{"compound": "triclinic NH₄Al₆(C₃H₆ON₅)F₂₀·H₂O", "space_group": "P1", "method": "DFT-HSE06", "calculated band gap [eV]": 5.76}
{"compound": "Ta4IrSi3", "space_group": "I4/mcm", "method": "DFT-PBEsol", "calculated band gap [eV]": 0.00}
{"compound": "tetragonal Zr₃TiO₈", "space_group": "I4̄2m", "method": "DD-r2SCANH with spin-orbit coupling", "calculated band gap [eV]": 5.64}
{"compound": "trigonal YWMoO₆", "space_group": "P312", "method": "DFT-r2SCAN", "remark": "without LO-TO splitting", "top optical phonon [cm-1]": 735}